First-principles data

1. As4S4 (C2/c), (101) surface: r2SCAN+rVV10 surface energy σ 0.18 J/m2
2. CsSbI4 (C2/c), (13-1) surface: r2SCAN+rVV10 surface energy σ 0.16 J/m2
3. Mg₂Si (1 1 0) surface (Fm3̄m): r²SCAN surface energy σ 0.86 J/m2
4. Ba2ZrS4 (I4/mmm), (100) surface: r2SCAN+rVV10 surface energy σ 0.64 J/m2
5. Ba11Sr4ScO16 (I4/mmm), (001) surface: r²SCAN surface energy σ 0.37 J/m2
6. Mg₂Ge₂As₃P (3 1 0) surface (C2): r2SCAN+rVV10 surface energy σ 0.89 J/m2
7. TiTe₃ (1 0 1̄) surface (P2₁/m): r2SCAN+D4 surface energy σ 0.20 J/m2
8. La₃Ni₄Ga₄ (1 0 0) surface (I4̄3m): r²SCAN surface energy σ 1.40 J/m2
9. TlCu₂O₂ (1 1 0) surface (Imma): r²SCAN surface energy σ 0.58 J/m2
10. Cd2Ta2O7 (Fd-3m), (111) surface: r²SCAN surface energy σ 1.43 J/m2
11. KSrNb₂O₆ (1 0 2) surface (P4/mmm): r2SCAN+rVV10 surface energy σ 1.49 J/m2
12. SrBe₂N₂ (1 1 4) surface (I4/mcm): r²SCAN surface energy σ 1.33 J/m2
13. hexagonal WC (P-6m2), (20-21) surface: PBEsol surface energy σ 4.07 J/m2 [experiment: WC (P-6m2): mean surface energy = 2.8 J/m²]
14. Rh₂Bi₃ (101̄1) surface (P6₃/mmc): r²SCAN surface energy σ 0.64 J/m2
15. Cu5Zn8 (I-43m), (110) surface: PBEsol surface energy σ 1.41 J/m2
16. Cd₃BeS₄ (1 0 2) surface (I4̄2m): r2SCAN+rVV10 surface energy σ 0.61 J/m2
17. LaCuI (0001) surface (P3̄m1): r2SCAN+rVV10 surface energy σ 0.12 J/m2
18. Ga2SnO4 (Ama2), (100) surface: r²SCAN surface energy σ 0.75 J/m2
19. La₃Ga₄ (101̄0) surface (R3̄): r²SCAN surface energy σ 0.81 J/m2
20. W(N₃)₆ (011̄2) surface (P3̄): r2SCAN+rVV10 (remark: perhaps lowered by a distortion) surface energy σ 0.13 J/m2
21. TiGe (2 0 1) surface (P2₁3): r²SCAN surface energy σ 1.15 J/m2
22. skutterudite Sn₃Ir₂Se₃ (314̄2) surface: r2SCAN+rVV10 surface energy σ 1.27 J/m2
23. petedunnite (CaZnSi₂O₆) (C2/c), (2 2 1̄) face: r²SCAN surface energy σ 1.13 J/m2
24. Hf₃Ru₃GeSb₂ (101̄0) surface (P6̄2m): r²SCAN surface energy σ 1.57 J/m2
25. Bi₂O₂(SO₄) (C2/c), (1 0 1̄) face: r²SCAN surface energy σ 0.43 J/m2
26. TiMnGa₂ (1 0 0) surface (P4/mmm): r²SCAN surface energy σ 1.44 J/m2
27. Pd₇B₃ (101̄2) surface (P6₃mc): r²SCAN surface energy σ 1.65 J/m2
28. tetragonal MoB (1 0 5) surface: r²SCAN surface energy σ 3.09 J/m2
29. CaAg₂Bi₂ (0 0 1) surface (P4/nmm): r²SCAN surface energy σ 0.39 J/m2
30. CaHg₃Sn (1 1 0) surface (Pm3̄m): r²SCAN surface energy σ 0.42 J/m2
31. zabuyelite (Li₂CO₃), (1 0 2̄) face: r²SCAN surface energy σ 0.35 J/m2
32. Ni₂Be (1 0 3) surface (I4/mmm): r²SCAN surface energy σ 2.39 J/m2